Calculations on ZnAl3 (110) [P4/mmm] (6.0 Å thin film) with GGA-PBEsol yield a surface energy per unit area of 1.1 J/m².